First-principles data

Task: estimate the DFT (PBEsol) result for a (110)-oriented fluorite-type CuAl2 surface (slab thickness = 6.1 Å).
Answer: surface formation energy 1.43 J/m²